{"compound": "AlB2N3", "space_group": "#36", "system": "P = 8 GPa", "method": "GLLB-SC", "theoretical smallest direct gap [eV]": 7.200}
{"compound": "Al2InN3", "space_group": "Cmc21", "system": "+1.5% biaxial strain in the (001) plane", "method": "DFT (PBE)", "remark": "without LO-TO splitting", "top optical phonon [cm-1]": 671}
{"compound": "SSb2Te2", "system": "atomically thin sheet, biaxial strain ε_∥ = +2.4%", "method": "DFT (PBE)", "ionization energy [eV]": 5.32}
{"compound": "BiCoZr", "space_group": "#216", "system": "ε_[110] = +0.75%, uniaxial", "method": "DFT (r2SCAN)", "theoretical band gap [eV]": 1.12}
{"compound": "zinc-blende BP", "space_group": "#216", "expt.": "Poisson's ratio = 0.19, microindentation hardness = 37 GPa (sphalerite (L.T.)), Debye temperature = 982 K", "method": "DFT (PBE)", "Poisson's ratio (Hill average)": 0.126, "Vickers hardness (empirical estimate) [GPa]": 24.41, "longitudinal speed of sound in a polycrystal [km/s]": 11.33, "transverse speed of sound in a polycrystal [km/s]": 7.410, "elastic Debye temperature [K]": 1062}
{"compound": "CdMnTe2", "space_group": "#160", "method": "DFT (PBEsol)", "remark": "not the ground state", "energy of formation [eV/atom]": -0.13}
{"compound": "Pb2S6TiV", "space_group": "#25", "system": "(001) in-plane biaxial strain of +1.6%", "method": "DFT (r2SCAN)", "remark": "doubtful: it includes the strain energy of another functional's geometry", "energy relative to the unstrained cell [meV/atom]": 4.581}
{"compound": "Hf2O8TiW", "space_group": "#12", "system": "(010) in-plane biaxial strain of +1.6%", "method": "DFT (LDA)", "remark": "doubtful", "density of states within about 0.4 eV of the Fermi level [states/eV per atom]": 0.518}
{"compound": "AgCoSi2", "space_group": "#31", "system": "using the CoAgGe2 cell parameters", "method": "DFT (PBE)", "density of states within about 0.2 eV of the Fermi level [states/eV per atom]": 0.422}
{"compound": "Lu2MoN2O2", "space_group": "P-6m2", "system": "at 2.5 GPa", "method": "DFT (r2SCAN)", "remark": "doubtful", "spin polarisation near the Fermi level [%]": -39.35}
{"compound": "CGaGeTa", "space_group": "#156", "system": "(0001) in-plane biaxial strain of -2%", "method": "DFT (PBE)", "strain normal to the (0001) plane [%]": 1.189}
{"compound": "Br2Mn", "space_group": "#12", "system": "(001) in-plane biaxial strain of -0.8%", "expt.": "unstrained Br2Mn (CdI2 type, P-3m1): ordered moment = 5 μB (for Mn)", "method": "rVV10", "largest spin moment on one atom [μB]": 4.374, "energy relative to the unstrained cell [meV/atom]": 0.713, "mean in-plane stress, positive in tension [GPa]": -0.542}